| crystal | case | theory | remark | result |
|---|---|---|---|---|
| the reaction Al(Me-amd)Cl2* → Al(Me-amd)Cl* + Cl* on Al/Ru-terminated RuAl(110) | Me-amd: N,N'-dimethylacetamidinate | harmonic transition-state theory on r2SCAN+rVV10//rev-vdW-DF2 | the same calculation in rev-vdW-DF2 missed its lab check on barriers; the slab's lower magnetic state isn't used | log10(k_f/s⁻¹) at 200 °C 10.5; log10(k_f/s⁻¹) at 300 °C 10.8; log10(k_f/s⁻¹) at 400 °C 11.0; lg(k_rev/s⁻¹) at 300 °C, site-normalised, unit coverages 9.6; log10 of the reaction probability per gas-surface collision at 300 °C 0.0 |
| Si3H8* → SiH3SiH2SiH2* + H* step on Si-terminated Mo3Si(110) at a CO precoverage of 3.0 nm⁻² | lateral cell area: 1.35 nm² | harmonic transition-state theory on r2SCAN+rVV10//rev-vdW-DF2 | the same calculation in rev-vdW-DF2 missed its lab check on clean surfaces' barriers; it may split as it lands | log10(k_f/s⁻¹) at 200 °C 11.0; log10(k_f/s⁻¹) at 300 °C 11.5; log10(k_f/s⁻¹) at 400 °C 11.8 |
| Hf(NH3)Br2* → HfBr2* + NH3* on Hf/N-terminated HfN(100) | - | harmonic transition-state theory on RPBE//rev-vdW-DF2 | - | log10(k_f/s⁻¹) at 200 °C 4.6; log10(k_f/s⁻¹) at 300 °C 6.0; log10(k_f/s⁻¹) at 400 °C 7.1; lg(k_rev/s⁻¹) at 300 °C, site-normalised, unit coverages 6.4 |
| H2O* → OH* + H* on Ru(10-15) precovered with 2.2 tmm nm⁻² | 1.35 nm² cell, tmm: trimethylenemethane | harmonic transition-state theory on RPBE//rev-vdW-DF2 | the layer rearranges into a lower form than its reference; the layer has a lower arrangement that the search missed; counts from the reactant's rearranged layer; the search may have missed a lower arrangement of the layer | log10(k_f/s⁻¹) at 200 °C 6.4; log10(k_f/s⁻¹) at 300 °C 7.5; log10(k_f/s⁻¹) at 400 °C 8.3 |
| splitting of adsorbed Ir(cod) into adsorbed Ir(cyclo[CCH2CH2CHCHCH2CH2CH]) and adsorbed H on iridium(100) | cod: 1,5-cyclooctadiene | harmonic transition-state theory on r2SCAN+rVV10//rev-vdW-DF2 | the same calculation in rev-vdW-DF2 missed its lab check on barriers | log10(k_f/s⁻¹) at 200 °C 9.3; log10(k_f/s⁻¹) at 300 °C 9.9; log10(k_f/s⁻¹) at 400 °C 10.3; lg(k_rev/s⁻¹) at 300 °C, site-normalised, unit coverages 5.0 |
| reaction Mo(CH2CHCH2)Cp(CO)2* + O* → Mo(CH2CCH2)Cp(CO)2* + OH* on Mo(321) precovered with 10.8 O per nm² | lateral cell area: 1.67 nm² | harmonic transition-state theory on optB88-vdW//rev-vdW-DF2 | the same calculation in rev-vdW-DF2 missed its lab check on clean surfaces' barriers; an adsorbed state may be short-lived; it may split as it lands; the barrier may be far too high, as the path may not begin at the reactant's lowest pose; may be too fast, as any rise to the separated fragments isn't counted | log10(k_f/s⁻¹) at 200 °C, per site at unit coverages -21.9; log10(k_f/s⁻¹) at 300 °C, per site at unit coverages -16.4; log10(k_f/s⁻¹) at 400 °C, per site at unit coverages -12.5 |
| the reaction Ni(EtCp)* + H* → Ni* + EtCpH* on Al-terminated Ni2Al3(10-11) | EtCpH: 1-ethylcyclopentadiene | harmonic transition-state theory on rev-vdW-DF2 | this method missed its lab check on barriers; the surface itself rearranges; the saddle is only one stage's, and another may be higher; DFT didn't follow the whole path | log10(k_f/s⁻¹) at 200 °C, per site at unit coverages -16.9; log10(k_f/s⁻¹) at 300 °C, per site at unit coverages -11.9; log10(k_f/s⁻¹) at 400 °C, per site at unit coverages -8.3 |
| the reaction Rh(cod)(Cp)* → Rh(cod)* + (Cp)* on Rh(211) precovered with 1.1 (Cp) per nm² | 1.78 nm² cell, cod: 1,5-cyclooctadiene | harmonic transition-state theory on RPBE//rev-vdW-DF2 | an adsorbate's ring lies on the surface, and has nearly left its metal; may be too fast, as any rise to the separated fragments isn't counted; the reactant is unbound in this method, so this means little | log10(k_f/s⁻¹) at 200 °C 12.0; log10(k_f/s⁻¹) at 300 °C 12.3; log10(k_f/s⁻¹) at 400 °C 12.4 |
| the reaction CHC(O)CHC(O)O* + O* → CC(O)CHC(O)O* + OH* on Pt(111) | - | harmonic transition-state theory on optB88-vdW//rev-vdW-DF2 | the same calculation in rev-vdW-DF2 missed its lab check on barriers | log10(k_f/s⁻¹) at 200 °C, per site at unit coverages -1.5; log10(k_f/s⁻¹) at 300 °C, per site at unit coverages 1.1; log10(k_f/s⁻¹) at 400 °C, per site at unit coverages 2.9; lg(k_rev/s⁻¹) at 300 °C, site-normalised, unit coverages 1.7 |
| the reaction Mo((CH3)3CN)2(NH3)* → Mo((CH3)3CN)2* + NH3* on Mo/N-terminated β-Mo2N(001) | - | harmonic transition-state theory on RPBE//rev-vdW-DF2 | the program warned about an electronic state | log10(k_f/s⁻¹) at 200 °C 11.1; log10(k_f/s⁻¹) at 300 °C 11.6; log10(k_f/s⁻¹) at 400 °C 12.0; lg(k_rev/s⁻¹) at 300 °C, site-normalised, unit coverages 5.9 |
| surface reaction ZrI4* + AlH3* → AlH3I* + ZrI3* on Al-terminated D0_23-ZrAl3(110) | - | harmonic transition-state theory on rev-vdW-DF2 | this method missed its lab check on barriers | log10(k_f/s⁻¹) at 200 °C, per site at unit coverages 4.3; log10(k_f/s⁻¹) at 300 °C, per site at unit coverages 5.7; log10(k_f/s⁻¹) at 400 °C, per site at unit coverages 6.7; lg(k_rev/s⁻¹) at 300 °C, site-normalised, unit coverages 8.8 |
| the reaction cyclo[C(CH3)(SiH3)CHCHCHCH]* → (MeCp)* + SiH3* on Si-terminated ZrSi2(021) (axes c < a < b) | - | harmonic transition-state theory on r2SCAN+rVV10//rev-vdW-DF2 | the same calculation in rev-vdW-DF2 missed its lab check on barriers | log10(k_f/s⁻¹) at 200 °C 6.9; log10(k_f/s⁻¹) at 300 °C 8.0; log10(k_f/s⁻¹) at 400 °C 8.8; lg(k_rev/s⁻¹) at 300 °C, site-normalised, unit coverages -3.4; log10 of the reaction probability per gas-surface collision at 300 °C 0.0 |